First-principles data

With DFT (r2SCAN), we obtain for an O atom (bonded to 4 Zn; 3.89 Å from the defect) at interstitial H (charge +1; as a hydroxyl; nearest metals Zn at 2.4 Å, Zn at 2.4 Å, Zn at 2.5 Å, Zn at 2.9 Å and Zn at 2.9 Å) in amorphous In-Zn oxide (In:Zn = 1:3) (remark: not checked against measurements; a learned potential made the glass; without the cell's charged background, about 0.2 eV higher per unit of positive charge; with the core hole its sign may differ) an initial-state O 1s binding-energy shift (relative to its element's mean in the defect-free film) of 0.13 eV and an initial-state O 1s binding-energy shift (relative to the same atom without the defect) of 0.11 eV. Calculations on C on Si's site next to a vacancy of O in alpha-quartz SiO2 (P3221) (charge -1, spin 1/2, about C1 symmetry, nucleus: O with 2 Si at 1.62 to 1.65 Å, 3.08 Å from the atom with the most spin) with r2SCAN on HSE06 geometries (remark: in a test radical the isotropic part was over 25% off the all-electron value) yield an isotropic ¹⁷O hyperfine coupling a of -9.12 MHz and an axial ¹⁷O hyperfine coupling b (A∥ = a + 2b) of -1.09 MHz. Calculations on the elementary step Ni(CH3NC(CH2)NCH3)_ad → Ni_ad + CH3NC(CH2)NCH3_ad on silicon-terminated NiSi2(111) with optB88-vdW//rev-vdW-DF2 (remark: this method puts whole depositions too far uphill) yield a reaction energy (each species adsorbed separately) of -0.31 eV. Calculations on a substrate-free HfO2 film with a thickness of 5 cation layers, cut parallel to the (001) plane of the polar Pca21 crystal (polar axis ∥ c, adsorbate-free, P+ and P− faces refer to the as-cut slab) with PBEsol on r2SCAN+rVV10 geometries (remark: not checked against measurements; the film left that phase as it relaxed, and what it became depends on the search) yield an excess energy per surface area (mean of both faces, relative to the crystal) of 1.645 J/m², an energy relative to the bulk monoclinic (P21/c) phase of 598.1 meV per cation and a vacuum level at the polarization's positive face minus that at its negative face of -0.02 eV.